DFT (r2SCAN) predicts that rhombohedral Mn$_2$Pd$_4$InSn (space group R$\bar{3}$m) (FM spin arrangement) has a calculated band gap of 0.00 eV.
r2SCAN+D3(BJ) predicts that monoclinic PdHCl$_6$ (space group C2/m) has a formation energy of -0.37 eV per atom.
SOGGA gives monoclinic NbVB$_6$ (space group Cm) (fixed MnVB$_6$ cell) a density of states within about 0.2 eV of the Fermi level of 0.153 states/eV per atom.
DFT-PBEsol predicts that In5GaAl2N4As4 (space group Pm) has a density of states within about 0.4 eV of the Fermi level of 0.109 states/eV per atom.
DFT (r2SCAN) gives tetragonal ScMn$_2$Al$_4$ (space group I4/mmm) a volume of 15.5 Å³ per atom.
HSE06+D3 predicts that SiI3 (space group R-3) has an elastic constant C33 of 9.02 GPa, an elastic constant C44 of 1.51 GPa and a Poisson's ratio (Hill average) of 0.256.
DFT-PBEsol predicts that TiMn4Al (space group F-43m) (-4.5% biaxial strain in the (111) plane) (remark: doubtful: two programs disagree under PBEsol) has a refractive index at 589 nm of 3.312, an extinction coefficient at 589 nm of 4.270 and an extinction coefficient at 193 nm of 2.335.
r2SCAN+SOC predicts that tetragonal VGe$_2$ (space group I4/mmm) has a formation energy of -0.08 eV per atom.
GW (G0W0@r2SCAN) gives PF3 (space group Ama2) (at 4 GPa) a calculated smallest direct gap of 10.00 eV.
DFT (r2SCAN) predicts that ZnSe (initialized as B3 (zinc blende)) has an energy relative to the rocksalt structure of -318.6 meV/atom.
vdW-DF2 predicts that orthorhombic BaSr$_3$O$_4$ (space group Cmmm) has a formation energy of -3.21 eV per atom.
r2SCAN0 predicts that tetragonal PbZn$_3$Te$_4$ (space group I$\bar{4}$2m) has a calculated band gap of 1.88 eV.